Calculated properties

Task: estimate the PET-MAD-S 1.6 (machine-learned potential) result for Be<sub>2</sub>Zn<sub>2</sub>TeSe<sub>3</sub> [Pm] (+2% biaxial strain in (100), no Poisson relaxation).
Answer: strain energy 7.669 meV per atom and average of the two in-plane principal stresses (tension taken as positive) 2.769 GPa

Q: What does r²SCAN+D3(BJ) give for ordered Zr<sub>0.5</sub>Ti<sub>0.5</sub>Te<sub>2</sub> [P2/m] (under uniaxial strain of -1% in the [001] direction)?
A: The strain energy is 0.689 meV per atom and the axial stress under uniaxial loading (tensile positive) is -0.782 GPa.